aqueous cleavage of the Si-C bond of Si(OH)3-CH2SiH3 (a cluster model of SiC or SiCO) by F⁻ with NH4⁺, 3 more waters included explicitly, 1 mol dm⁻³ etchant with its components already associated, proceeds associatively by LC-ωPBE-D3(BJ)/SMD//B3LYP-D4 (remark: this method missed its lab check) -> Gibbs free energy of association of the separated reactants into the reactant complex at 25 °C 19.2 kJ mol⁻¹, G<sub>rel</sub> of the 1st TS (forming Si–F bond, 25 °C, zero at separated reactants) 55.2 kJ mol⁻¹, G(adduct intermediate) − G(separated reactants) at 25 °C 40.8 kJ mol⁻¹, G<sub>rel</sub>(TS2) at 25 °C (Si–C bond rupture and H transfer, separated reactants = 0) 154.4 kJ mol⁻¹, Gibbs energy ΔG of the post-reactive complex relative to the reactants at infinite separation (25 °C) -53.7 kJ mol⁻¹
F_i in amorphous InGaZnO<sub>4</sub> with a low mass density of 4.75 g/cm³, fluoride site in the -1 state, F bound to 2 In (2.17, 2.25 Å), E<sub>F</sub> at the CB edge, ref. ½F<sub>2</sub> by HISS (remark: a learned potential made the glass; not checked against measurements; one site in one model) -> E<sub>form</sub>, charge state -1 -3.77 eV
amorphous GaZnO_x (Ga/Zn = 1/5), nearest metal to an H on metal at interstitial H (charge -1) by r2SCAN ΔSCF (remark: not checked against measurements; a learned potential made the glass; without the cell's charged background, about 0.2 eV higher per unit of positive charge; some sites include a lasting rearrangement of the glass; most sites probably have a lower form) -> avg. ΔBE(Zn 2p) (7 Zn sites, vs. mean Zn BE of the defect-free film) 0.21 eV, lowest Zn 2p chemical shift from the mean zinc binding energy in the defect-free film (7 sites where the atom is zinc) -0.10 eV, Zn 2p core-level binding energy shift relative to the Zn average in the defect-free film (maximum over 7 sites where the atom is Zn) 0.48 eV
monolayer of MoS2, then modified (added O: 5.7 per nm²), recoil ejection of MoO6S from the surface, COM kick to MoO<sub>6</sub>S along the outward normal, 1 Mo-O bond to slab, group's Mo at depth 2.66 Å from topmost atom, A<sub>cell</sub> = 1.40 nm², T = 0 K by PBEsol on r2SCAN geometries (remark: not checked against measurements) -> ΔE for removal of neutral MoO<sub>6</sub>S to infinity (all atoms frozen) 2.83 eV
wurtzite AlN containing 66.7 at.% gallium relative to total cations, zero stress, single Ga<sub>32</sub>Al<sub>16</sub>N<sub>48</sub> SQS, homogeneous polarization switching via the nonpolar h-BN-like phase by r2SCAN meta-GGA (remark: not checked against measurements) -> polarisation switching barrier 441.9 meV per formula unit, energy difference between the reversed and initial states at fixed dopant positions 0.1 meV per formula unit
cubic BAs (F-43m, #216), substitutional chlorine impurity at the arsenic site (Cl<sub>As</sub>), μ<sub>i</sub> = μ<sub>i</sub>(pure element) for every species by HSE06 hybrid DFT (remark: not checked against measurements) -> formation energy with the Fermi level at midgap 4.40 eV, most stable charge state with the Fermi level at midgap 0.00 e, charge-state +2 formation energy (E<sub>F</sub> at the VB maximum) 3.19 eV, charge-state +1 formation energy (E<sub>F</sub> at the VB maximum) 3.62 eV, charge-state 0 formation energy (E<sub>F</sub> at the VB maximum) 4.40 eV
cleavage of hydrogen from surface-bound N(CH<sub>3</sub>)<sub>3</sub>, with CH<sub>3</sub>N(CH<sub>2</sub>)CH<sub>3</sub> and H both staying adsorbed, on RuAl(100) terminated by aluminum by harmonic transition-state theory on optB88-vdW//rev-vdW-DF2 (remark: the same calculation in rev-vdW-DF2 missed its lab check on barriers) -> log10 of the rate constant of the forward reaction in s⁻¹ at 200 °C -1.3, log10 of the rate constant of the forward reaction in s⁻¹ at 300 °C 1.1, log10 of the rate constant of the forward reaction in s⁻¹ at 400 °C 2.8, base-10 logarithm of the per-site reverse rate constant in s⁻¹ at 300 °C and unit coverages -1.2, log10 of the reactive sticking coefficient at 300 °C -7.2
an isolated pair of neutral P and Ta atoms, lowest electronic state found, relative to the separate atoms by scalar-relativistic LDA (remark: not checked against measurements; lacks spin-orbit coupling, which matters here) -> pair interaction energy at an interatomic distance of 1.5 Å 8.273 eV, pair interaction energy at an interatomic distance of 1.6 Å 2.472 eV, pair interaction energy at an interatomic distance of 1.8 Å -3.667 eV, pair interaction energy at an interatomic distance of 2 Å -5.703 eV